DFT results

compound & system & functional & remark & relative enthalpy at 298 K (vs. separated reactants) [kJ/mol] \\
\hline
the product complex of the gas-phase protolysis Ir(acac)(CO)2 + HI → IrI(CO)2 + Hacac & singlet; Hacac: acetylacetone (enol), acac: acetylacetonate & ωB97M-V//ωB97X-D3(BJ) & not checked against measurements & -65.8 \\